Q: What does r2SCAN + spin-orbit coupling give for LaCuSe2 in P21/c?
A: The 600 K conductivity-to-relaxation-time ratio (undoped) is 4.1e-05 ×10¹⁸ per Ω m s and the 900 K conductivity-to-relaxation-time ratio (undoped) is 0.0033 ×10¹⁸ per Ω m s.

Task: estimate the HSE06 + spin-orbit coupling result for orthorhombic Ga<sub>3</sub>In<sub>2</sub>As<sub>3</sub>S<sub>3</sub> in Pmm2.
Answer: undoped electrical conductivity over relaxation time along the a axis at 900 K 0.00016 ×10¹⁸ per Ω m s, undoped conductivity σ along lattice vector b divided by scattering time τ at 900 K 7.7e-05 ×10¹⁸ per Ω m s and intrinsic σ/τ along c at 900 K 9.1e-05 ×10¹⁸ per Ω m s

Q: What does r2SCAN + spin-orbit coupling give for orthorhombic Sn<sub>2</sub>Pt<sub>2</sub>NbSc in Pmn2<sub>1</sub> (remark: The undoped crystal's own electrons and holes change the coefficient by 10 μV/K or more up to 10¹⁸ per cm³ at 600 K and up to 10¹⁹ at 900 K, and the second set's often at heavier doping and lower temperature too. Those values, of which some even have their sign reversed, hang on the gap, and on giving electrons and holes the same relaxation time. HSE06 gives these bands a gap of 0.88 eV)?
A: The intrinsic σ/τ along c at 300 K is 4.4e-05 ×10¹⁸ per Ω m s, the intrinsic σ/τ along c at 600 K is 0.031 ×10¹⁸ per Ω m s and the intrinsic σ/τ along c at 900 K is 0.35 ×10¹⁸ per Ω m s.

Q: What does HSE06 + spin-orbit coupling give for rhombohedral CdHgSeS in R3m?
A: The 300 K conductivity-to-relaxation-time ratio (undoped) is 1.1e-05 ×10¹⁸ per Ω m s, the 600 K conductivity-to-relaxation-time ratio (undoped) is 0.0099 ×10¹⁸ per Ω m s and the 900 K conductivity-to-relaxation-time ratio (undoped) is 0.13 ×10¹⁸ per Ω m s.

Q: What does r2SCAN + spin-orbit coupling give for tetragonal SnSiSe<sub>4</sub> in P-42c (remark: The undoped crystal's own electrons and holes change the coefficient by 10 μV/K or more up to 10¹⁸ per cm³ at 600 K and up to 10¹⁹ at 900 K, and the second set's often at heavier doping and lower temperature too. Those values, of which some even have their sign reversed, hang on the gap, and on giving electrons and holes the same relaxation time. r2SCAN usually makes a gap too narrow. HSE06 gives these bands a gap of 1.21 eV)?
A: The undoped electrical conductivity over relaxation time along the a axis at 600 K is 0.0095 ×10¹⁸ per Ω m s, the undoped electrical conductivity over relaxation time along the a axis at 900 K is 0.16 ×10¹⁸ per Ω m s, the intrinsic σ/τ along c at 600 K is 0.010 ×10¹⁸ per Ω m s and the intrinsic σ/τ along c at 900 K is 0.17 ×10¹⁸ per Ω m s.

Task: estimate the r2SCAN + spin-orbit coupling result for D024 HfPd3 in P63/mmc (remark: The undoped crystal's own electrons and holes change the coefficient by 10 μV/K or more up to 10²¹ per cm³ at 300 K, up to 10²¹ at 600 K and up to 10²¹ at 900 K, and the second set's often at heavier doping and lower temperature too. Those values hang on the overlap, and on giving electrons and holes the same relaxation time. HSE06 gives these bands no gap).
Answer: undoped electrical conductivity over relaxation time along the a axis at 300 K 140 ×10¹⁸ per Ω m s, undoped electrical conductivity over relaxation time along the a axis at 600 K 140 ×10¹⁸ per Ω m s, undoped electrical conductivity over relaxation time along the a axis at 900 K 140 ×10¹⁸ per Ω m s, intrinsic σ/τ along c at 300 K 190 ×10¹⁸ per Ω m s, intrinsic σ/τ along c at 600 K 190 ×10¹⁸ per Ω m s and intrinsic σ/τ along c at 900 K 190 ×10¹⁸ per Ω m s

Q: What does HSE06 + spin-orbit coupling give for orthorhombic K<sub>4</sub>P<sub>3</sub> in Cmcm?
A: The intrinsic σ/τ along c at 300 K is 12 ×10¹⁸ per Ω m s, the intrinsic σ/τ along c at 600 K is 13 ×10¹⁸ per Ω m s and the intrinsic σ/τ along c at 900 K is 15 ×10¹⁸ per Ω m s.

Task: estimate the r2SCAN + spin-orbit coupling result for hexagonal Zr<sub>2</sub>N<sub>2</sub>S in P6<sub>3</sub>/mmc (remark: The undoped crystal's own electrons and holes change the coefficient by 10 μV/K or more up to 10¹⁸ per cm³ at 900 K, and the second set's often at heavier doping and lower temperature too. Those values hang on the gap, and on giving electrons and holes the same relaxation time. r2SCAN usually makes a gap too narrow. HSE06 gives these bands a gap of 1.43 eV).
Answer: 600 K conductivity-to-relaxation-time ratio (undoped) 0.00068 ×10¹⁸ per Ω m s and 900 K conductivity-to-relaxation-time ratio (undoped) 0.022 ×10¹⁸ per Ω m s